{"compound": "ZnPbO2", "space_group": "P4mm", "system": "two-dimensional (2D) nanosheet, 1 layer", "method": "LDA", "cleavage energy [J/m²]": 0.21}
{"compound": "AuIn", "space_group": "P63/mmc", "system": "(10-10) surface, 11.2 Å film", "method": "HISS+SOC", "work function [eV]": 4.11}
{"compound": "Fe5B2Si", "space_group": "Fmmm", "system": "Ga(Si), 1 in 4", "method": "r2SCAN", "remark": "doubtful: it includes the strain energy of another functional's geometry", "substitution energy [eV]": 0.85}
{"compound": "Fe2NbTi3", "space_group": "P4/mmm", "system": "(110) facet, 10.4 Å film", "method": "PBEsol", "work function [eV]": 4.33}
{"compound": "ErTiGe", "system": "(001) film, about 8 Å thick, with Gd for the outermost Er", "method": "LDA (VWN)", "magnetic moment [μB per atom]": 2.30}
{"compound": "Ca4AlSn3", "space_group": "I4/mcm", "method": "PBEsol", "remark": "without LO-TO splitting", "highest zone-center phonon [cm⁻¹]": 256}
{"compound": "ordered Zr0.5Ti0.5PtSi", "space_group": "Pmc2_1", "system": "(010) facet, 14.9 Å film", "method": "r²SCAN+SOC", "remark": "doubtful: it includes the strain energy of another functional's geometry", "surface energy [J/m²]": 2.36}
{"compound": "Ti3Pt2Ga", "space_group": "P4/mmm", "system": "neutral Pt vacancy, 24-atom cell", "method": "HSE06", "density of states within about 0.4 eV of the Fermi level [states/eV per atom]": 0.742}
{"compound": "In3Ni7", "space_group": "C2/m", "system": "(010) facet, 3.8 Å film", "method": "SevenNet-0 (machine-learned potential)", "surface energy [J/m²]": 1.27}
{"compound": "ordered NaTaSe0.5S1.5", "space_group": "P3m1", "system": "(11-20) facet, 8.5 Å film", "method": "PBEsol", "work function [eV]": 3.56}
{"compound": "alpha′-Ag3In", "space_group": "Pm-3m", "system": "Ga substituting for In, 1 in 8", "method": "r2SCAN", "remark": "doubtful", "density of states within about 0.4 eV of the Fermi level [states/eV per atom]": 0.316}
{"compound": "orthorhombic calcium zirconium trioxide", "space_group": "Pnma", "system": "K(Zr), 1 in 8", "method": "r²SCAN+D3(BJ)-ATM", "net spin moment of the cell [μB]": 3, "largest spin moment on one atom [μB]": 0.674}
{"compound": "YTe2", "system": "(100)-oriented film, about 11 Å thick", "method": "PBEsol", "lattice constant a [Å]": 4.382, "lattice constant b [Å]": 8.754, "mean distance to the nearest neighbour [Å]": 3.065, "height between the outermost atoms [Å]": 9.666}
{"compound": "Zr2Al4C5", "space_group": "R-3m", "system": "Bi(Zr), 1 in 6", "method": "SCAN", "density of states within about 0.4 eV of the Fermi level [states/eV per atom]": 0.203}
{"compound": "NiRuMo", "space_group": "P2_1/m", "system": "(010) facet, 6.3 Å film", "method": "PBEsol", "density of states within about 0.2 eV of the Fermi level [states/eV per atom]": 1.318}
{"compound": "Ti4CrN4", "space_group": "I4/m", "method": "mBEEF", "magnetic moment [μB per atom]": 0.14}
{"compound": "Ta2PtS6", "space_group": "C2/m", "system": "two-dimensional (2D) nanosheet, 1 layer", "method": "rVV10", "density of states within about 0.2 eV of the Fermi level [states/eV per atom]": 0.136}
{"compound": "Al3Ga2N3P2", "space_group": "R3m", "system": "S(P) (next to 1 Al and 3 Ga), 1 in 8", "method": "HSE06", "remark": "doubtful: it includes the strain energy of another functional's geometry", "substitution energy [eV]": -0.46}
{"compound": "Ba4SbBiO", "space_group": "I4mm", "system": "Te(Sb), 1 in 5", "method": "LDA", "remark": "doubtful: it includes the strain energy of another functional's geometry", "substitution energy [eV]": -0.76}
{"compound": "Al5Cu2NiIr2", "space_group": "Amm2", "system": "Si(Al) (next to 6 Al, 6 Cu and 2 Ni), 1 in 20", "method": "HSE06", "remark": "doubtful: it includes the strain energy of another functional's geometry", "substitution energy [eV]": 1.10}
{"compound": "AgCuNa4Cs2O4", "space_group": "Cmmm", "method": "PBEsol", "remark": "doubtful: it relaxed to a cell whose proportions differ from the given one's by over 8%", "bulk modulus [GPa]": 39}
{"compound": "ordered Hf0.5Zr0.5S0.5Se1.5", "space_group": "P3m1", "system": "I(S) (next to 3 Zr), 1 in 6", "method": "r²SCAN+D3(BJ)", "remark": "doubtful: the moment doesn't fit the electron count, so bands are partly filled on this k-mesh", "net spin moment of the cell [μB]": 0.595, "largest spin moment on one atom [μB]": 0.099}
{"compound": "Ge3Si2C", "space_group": "I-4m2", "method": "SCAN", "density of states within about 0.4 eV of the Fermi level [states/eV per atom]": 0.052}
{"compound": "cesium metazirconate (Cs2ZrO3)", "space_group": "Cmcm", "system": "V(Zr)⁰, 36-atom cell", "method": "r2SCAN", "net spin moment of the cell [μB]": 4, "largest spin moment on one atom [μB]": 0.610}
{"compound": "VCa3N3", "space_group": "Cmcm", "system": "(001) facet, 10.0 Å film", "method": "r2SCAN", "ionization energy [eV]": 2.96}
{"compound": "TaCaGe", "space_group": "P4/nmm", "system": "(101) facet, 14.3 Å film", "method": "HSE06", "density of states within about 0.2 eV of the Fermi level [states/eV per atom]": 0.342}
{"compound": "InPt2Mg", "space_group": "P4/mmm", "system": "Ag(Pt), 1 in 16", "method": "PBEsol", "density of states within about 0.4 eV of the Fermi level [states/eV per atom]": 0.325}
{"compound": "AuPd8Fe2", "system": "(001)-oriented film, about 12 Å thick (on the ordered crystal's own axes)", "method": "PBEsol", "lattice constant a [Å]": 3.880, "lattice constant b [Å]": 13.80, "mean distance to the nearest neighbour [Å]": 2.601, "height between the outermost atoms [Å]": 11.19}
{"compound": "Cr3Cu2SbSe8", "space_group": "R-3m", "system": "O(i)⁰, 28-atom cell, from the pure elements", "method": "r2SCAN", "remark": "doubtful: it includes the strain energy of another functional's geometry", "formation energy [eV]": -0.10}
{"compound": "LiH2N", "space_group": "C2/c", "system": "two-dimensional (2D) nanosheet, 1 layer", "method": "HSE06+D3", "remark": "doubtful: two programs disagree under rVV10", "calculated band gap [eV]": 4.13}
{"compound": "Al11RhLa", "space_group": "P-1", "system": "Rh(i)⁰, 26-atom cell", "method": "r2SCAN", "largest shift of a host atom [Å]": 1.012}
{"compound": "PtPd2F9", "space_group": "P321", "method": "PBEsol+DMFT", "calculated band gap [eV]": 0.00}